Computed values

Compound; Space group; Method; Remark; ΔE_f [eV atom⁻¹]
orthorhombic KU2Te6; Immm; MS-B86bl; doubtful: it includes the strain energy of another functional's geometry; -0.61
cubic LiIn7; Fm-3m; DFT (PBEsol); -; -0.07
rhombohedral Pt4GeSe5; R-3m; hybrid DFT (HSE06); -; -0.08
trigonal CsCdBiBr6; P312; WC; doubtful: it relaxed to a cell whose proportions differ from the given one's by over 8%; -1.34